First-principles data

Within PBE, LuHg [Pm-3m] (keeping the LuAu lattice) is found to have an elastic-constant Debye temperature TD of 192.7 K.
Ta5NbC2N4 [Cm] (uniaxially strained by +1.5% along [001]) was studied in r²SCAN, where its calculated bandgap energy equals 0.00 eV.
Within HSE06, a sheet of CrMoO6 is found to have a calculated direct band gap of 2.797 eV.
Within PBE+D3(BJ), W2Mo2Se5Te3 [P3m1] is found to have a calculated direct band gap of 0.940 eV.